Simulation summary

P42/nmc tetragonal modification of Hf0.5Zr0.5O2, film constrained in plane to the (111) net of the polar phase, biaxially strained by -2%, own lowest-energy orientation, alloy modeled by one Hf16Zr16O64 SQS by r²SCAN+rVV10 (remark: the tetragonal cell is distorted, and is tetragonal only on average) -> mean Bader charge of Hf 2.73 e, mean Bader charge of Zr 2.69 e, mean Bader charge of O -1.35 e
anatase TiO2 in I41/amd, Al on Ti's site next to N on O's site, in its lowest form at each charge by HSE06 (remark: an unsure charge correction; the pair may not be bound; the supercell may bias an open shell's anisotropy; not checked against measurements) -> transition level above the valence band top at a hydrostatic volume change of +1.5% (+1/-2) 2.469 eV, transition level above the valence band top at +1% strain under uniaxial stress along [100] in the most favourable orientation (+1/-2) 2.413 eV
AlMe2Cl adsorbed on bare NiSi(010), in the setting Pnma, whose b is the shortest axis, adsorbed without dissociation, 0.89/nm² by vdW-DF2 (remark: not checked against measurements; the thin slab distorts; counts from the monomer, though the vapour can be largely dimers; the surface is metastable, as it has a lower form; at best metastable, as a reacted form is lower in r2SCAN+rVV10) -> adsorption energy (negative if bound) -0.64 eV
bare (0001) face of beta-Si3N4, surface Si atom (bonded to 4 N; 0.6 Å below the adsorbate-free surface's top heavy atom) beside reacted WF6 (split into F4W (on N and Si) and 2 × F (on Si)), adsorbate coverage of 0.67 per nm² by PBEsol ΔSCF on r²SCAN+rVV10 geometries (remark: its lab check passed, but had no case like this; the surface is metastable, as it has a lower form; other products may be lower) -> core-level Si 2p3/2 binding energy (from the vacuum level of the adsorbate-free surface, calibrated to one measured line) 107.42 eV, core-level Si 2p3/2 binding-energy shift (relative to the substrate's own line) 0.69 eV
short-circuited SrRuO3/BaTiO3/SrRuO3 (001) capacitor with a tetragonal P4mm film and SrO-terminated electrodes, 13 cation planes thick, ending in TiO2, cubic perovskite SrRuO3 strained to fit the film, abrupt single-domain model, planes counted from the interface that the polarization points away from by r²SCAN+rVV10 (remark: not checked against measurements) -> mean cation Bader charge in cation plane 13 2.30 e
organosilicate glass (SiCOH) with one methyl group to each Si (modelled as Si22C22O33H66), reaction Si-O + NH3 → Si-NH2 + H-O of one molecule with one Si-O bond, at one 1.65 Å bond picked for a low transition state and for a low product, with the attacked Si bonded to 3 O and 1 C, and the leaving O to 2 Si at an angle of 128° to the bond, with the molecule beside it, before it reacts by r²SCAN+rVV10 (remark: the glass is a bond-switching model) -> distance from the attacked Si to the leaving O 1.65 Å, distance from the attacked Si to the molecule's N 3.83 Å, distance from the molecule's N to the transferred H 1.02 Å, distance from the leaving O to the transferred H 4.02 Å
diamond(111), with one H on each top C atom, reaction C-H* + Hf(NMe2)4 → C-Hf(NMe2)3* + HNMe2 (ligand exchange on a hydrogen-ended surface), 0.88 nm² cell by r²SCAN+rVV10 -> length of the new Hf-C bond in the product 2.42 Å
first intermediate in the aqueous cleavage of the Si-Si bond of Si(OH)2-Si on an edge of a ten-atom cage cut from silicon and capped with H, as on a (100) face (a cluster model of silicon) by HF, 3 further explicit waters, etchant at 1 mol/L, associative path; at this point: adduct by B3LYP-D4/C-PCM -> Si-Si distance (bond to the leaving group) 2.448 Å, Si-F distance (new bond) 1.815 Å, angle between the new bond and the bond to the leaving group 171 degrees
cubic Si in Fd-3m, recoiling Si atom, coordination 4 Si, 144-atom box, 0 K, recoil angle ≈3° to [-2-1-1] and 59° to a PKA-to-neighbor bond vector, impact parameter b = 0.8 Å for Si 4.4 Å ahead by r²SCAN molecular dynamics (remark: not checked against measurements; may be too low, as the damage wasn't relaxed; from the kinematics of one head-on collision with a free atom) -> minimum Xe ion energy to give the threshold recoil (for any lasting damage) 19.6 eV, minimum electron energy to give the threshold recoil (for any lasting damage) 129 keV
slab model of the orthorhombic Pca21 ZrO2 (100) surface (free-standing, 6 cation layers), biaxially strained by +1.5%, bare surfaces, polar axis [001] by r²SCAN+rVV10 (remark: not checked against measurements; it may have no barrier to the lower form; only metastable) -> polar displacement in the film's middle as a share of the bulk's (along the bulk's direction) 78 %, polar displacement of the cations relative to the anions in the film's middle (in-plane magnitude) 0.213 Å, polar displacement of the cations relative to the anions in the film's middle (out-of-plane magnitude) 0.000 Å
gas-phase dissociation SeH(NMe2) → Se(NMe2) + H by r²SCAN-D4//ωB97X-D3(BJ) (remark: not checked against measurements) -> bond dissociation energy at 0 K 2.61 eV
sinoite (Si2ON2), iridium substitutional on silicon by DD-RSH-CAM (remark: spin-orbit coupling matters here, and is left out; less sure for a partly filled d or f shell; the host's gap may be too wide) -> transition level above valence band (-2/-3) 5.89 eV, transition level below conduction band (-2/-3) 2.21 eV, transition level above valence band (-3/-4) 7.09 eV, transition level below conduction band (-3/-4) 1.02 eV
elementary step cyclo[CCHCHCHCHCH]* + O* -> cyclo[CCCHCHCHCH]* + OH* on the Rh(111) surface by r²SCAN+rVV10//rev-vdW-DF2 (remark: not checked against measurements; the slab's lower magnetic state isn't used) -> reaction energy (each species adsorbed separately) 0.75 eV
slab model of the orthorhombic Pca21 Hf0.5Zr0.5O2 (111) surface (free-standing, 5 cation layers), polarization along c, alternating Hf and Zr planes, 1 O per 45 Å² cell on each surface replaced by 2 Cl each by LDA on r²SCAN+rVV10 geometries (remark: not checked against measurements) -> energy of the crystal that it was cut from relative to the bulk monoclinic (P21/c) phase 43.3 meV per cation
Cl_O defect in amorphous InGaZnO4 with a low mass density of 4.75 g cm⁻³, on O site, pre-defect bond distances to Ga/Zn/Zn = 1.80/1.91/2.10 Å, EC − EF = 0, w.r.t. ½Cl2 and ½O2 by HSE06 (remark: a learned potential made the glass; not checked against measurements; one site in one model) -> formation energy (charge +1) 1.21 eV, formation energy (charge -1) 1.98 eV
gas-phase dissociation ZnCl2(py) → ZnCl2 + pyridine, py: pyridine by r²SCAN-D4//ωB97X-D3(BJ) (remark: not checked against measurements) -> bond dissociation energy at 0 K 1.13 eV
a-WO3 with 4.1 OH/nm² (W native oxide model), reaction O-H* + Hf(NO3)4 → O-Hf(NO3)3* + HNO3, 1.46 nm² surface unit cell, gas-phase pressure of 10 Pa by transition-state theory on HSE06-D3(BJ)//r²SCAN+rVV10 (remark: r2SCAN+rVV10 missed its lab check on sticking probabilities; a higher saddle may lie on the way; an upper limit; no saddle was found; one patch of a glass that a learned potential made; the path is probably at a poor site) -> log10 of the reaction probability per collision (250 °C) 0.0
gaseous GaMe2(NHiPr) by PBE0-D3(BJ) -> dipole moment 0.05 D, HOMO energy -6.41 eV, calculated HOMO-LUMO gap 6.04 eV, zero-point energy 477.5 kJ/mol, standard entropy at 298 K 445 J/(mol K), harmonic wavenumber of the strongest infrared band 1201 cm-1
adsorbate-free Ru (0001) facet, O atom (in C9H10O3Ru; bonded to C, and to Ru of the surface) of reacted tricarbonyl(2,3-dimethylbutadiene)ruthenium (split into C8H10O2Ru (on Ru) and CO (on Ru)), adsorbate coverage of 0.99 per nm² by RPBE ΔSCF on r²SCAN+rVV10 geometries (remark: its lab check passed, but had no case like this; other products may be lower) -> core-level O 1s binding energy (from the Fermi level, calibrated to one measured line) 530.62 eV
gas-phase silylation reaction SiH2I2 + Si2H6 → SiH3SiHI2 + SiH4 by ωB97M-V//ωB97X-D3(BJ) (remark: not checked against measurements) -> reaction enthalpy at 298 K -9.0 kJ/mol, Gibbs energy of reaction at 100 °C and 1 bar -6.2 kJ/mol, Gibbs energy of reaction at 200 °C and 1 bar -5.0 kJ/mol, Gibbs energy of reaction at 300 °C and 1 bar -3.6 kJ/mol, Gibbs energy of reaction at 400 °C and 1 bar -2.1 kJ/mol
P21/c-phase ZrO2 with an uncompensated oxygen-vacancy concentration of 1.56% of oxygen sites, epitaxially matched to polar-phase (001) at -2% in-plane biaxial strain, oriented to minimize its own energy, Zr32O63 cell by LDA (remark: not checked against measurements) -> mean static permittivity (at fixed strain) 18.7, static permittivity normal to the film (at fixed strain, with its long axis along the film's normal and its twofold axis in the film's plane) 15.7, mean optical permittivity 5.58, lowest principal static permittivity (at fixed strain) 15.5, middle principal static permittivity (at fixed strain) 19.6, highest principal static permittivity (at fixed strain) 21.1
the reaction MoO2Cl2* → MoO2Cl* + Cl* on Mo(110) precovered with 10.7 H per nm², 1.12 nm² cell by harmonic transition-state theory on rev-vdW-DF2 (remark: this method missed its lab check on clean surfaces' barriers; may be too fast, as any rise to the separated fragments isn't counted) -> log10 of the reaction probability per collision from the gas (300 °C, if the layer doesn't block it) 0.0
monoclinic HfO2 in P2_1/c, rhodium substitutional on hafnium, overall spin moment 1 μB when the defect charge is -2, 0 μB when it is -3, metastable arrangement when it is -2 by DD-r²SCAN (remark: such barriers missed their lab check, and real ones can be far lower) -> classical capture barrier from the configuration-coordinate curves (electron capture at charge -2) 0.22 eV, Marcus capture barrier (electron capture at charge -2) 0.18 eV
amorphous Al2O3 with 7.2 OH per nm², Mo(CO)6 adsorbed on a full inhibitor layer of aniline (bound by aniline + OH* → C6H6N* + H2O; 4.5 per nm²), 1.11 nm² cell by optB88-vdW//r²SCAN+rVV10 (remark: not checked against measurements; one patch of a glass that a learned potential made; the slab has a lower form) -> molecular adsorption energy (negative if bound) -0.47 eV
anatase-phase TiO2 in which 1 Ca and 2 Ta replace Ti atoms in a cell of 16 formula units, lowest in energy of the arrangements tried, cell shape and volume relaxed, space group P1, parent anatase cell axes with a ≤ b by PBEsol (remark: the same calculation in r2SCAN+rVV10 missed its lab check; the cell is polar, so this may be a frozen ferroelectric's response) -> soft-mode frequency along a 141 cm-1, soft-mode frequency along b 200 cm-1, soft-mode frequency along c 295 cm-1, soft-mode share of the ionic permittivity along a 0.10, soft-mode share of the ionic permittivity along b 0.10, soft-mode share of the ionic permittivity along c 0.13
bond scission of adsorbed Ru(CO)5 that gives Ru(CO)4* and CO* on the Al-terminated (100) surface of RuAl by rev-vdW-DF2 (remark: this method missed its lab check) -> activation barrier from the adsorbed reactant 0.28 eV, energy of the transition state relative to the gas-phase reactant -1.90 eV
gas-phase reaction GaMe2(NiPr2) → GaMe2 + NiPr2 by ωB97M-V//PBE0-D3(BJ) (remark: not checked against measurements) -> bond dissociation enthalpy at 298 K 326.3 kJ/mol, Gibbs energy of reaction at 298 K and 1 bar 267 kJ/mol, Gibbs energy of reaction at 500 K and 1 bar 227 kJ/mol, Gibbs energy of reaction at 700 K and 1 bar 188 kJ/mol
PCl3 on amorphous SiO2 with 4.1 OH/nm², adsorbed without dissociation, 0.69/nm² by RPBE-D3//r²SCAN+rVV10 (remark: the same calculation in r2SCAN+rVV10 missed its lab check; one small patch, and a learned potential made the glass; the surface is metastable, as it has a lower form) -> adsorption energy (negative if bound) -0.58 eV
hexagonal Re in P6_3/mmc, molybdenum at a substitutional site by PBEsol on r²SCAN geometries (remark: not checked against measurements) -> solution energy (against bulk Mo) 0.49 eV
3C-SiC in F-43m, sodium interstitial, lowest-energy state along the hop path by HSE06 (remark: not checked against measurements) -> relaxation volume (charge +1, Fermi level at the valence band top) 14.1 Å³, relaxation volume (charge +1, Fermi level at the conduction band bottom) 13.7 Å³
amorphous oxide with a metal composition of In:Ga:Zn = 4:1:1, mean spectrum of 8 random O atoms, undefected host, quenched structure no. 4, broadening width 1 eV, energies corrected to reproduce the experimental peak in ZnO by r²SCAN with a full core hole (remark: such values missed their lab check; a learned potential made the glass) -> onset of the O K-edge absorption (where the cross-section reaches 0.25 Mb) 531.84 eV, centroid of the O K-edge absorption (over 528 to 548 eV) 538.28 eV, peak energy of the O K-edge absorption (1st of 2 peaks) 533.9 eV, peak energy of the O K-edge absorption (2nd of 2 peaks) 538.0 eV
Cu(100) (clean surface), ordered monolayer of the amine C8H19N (R-NH2 → RNH2*, R = octyl), grafting density 3.94 molecules/nm², 1 per simulation cell by BEEF-vdW on rev-vdW-DF2 geometries (remark: this kind of calculation missed its lab check; such changes were mostly too negative) -> change in work function on coating -2.33 eV